Au2Ag3 (I4/mmm), Cd substituting for Ag (next to 8 Ag and 4 Au), 1 in 15 by SCAN+rVV10 => density of states within about 0.4 eV of the Fermi level 0.246 states/eV per atom
Nb2NiAl3 (P63/mmc, hexagonal), (10-10) facet, t_film = 4.4 Å by r²SCAN => surface energy 2.23 J/m²
Ni3Ag3Au2In16 (I222, orthorhombic) by r²SCAN => density of states within about 0.4 eV of the Fermi level 0.402 states/eV per atom, energy of mixing from Ag3AuIn8 and Ni3AuIn8 in the Ibam structure 23.85 meV/atom
orthorhombic MgSiN2 (Pna21, orthorhombic), point defect Mn(Si), site fraction 1/8 by PBEsol+U => calculated gap between filled and empty levels 0.738 eV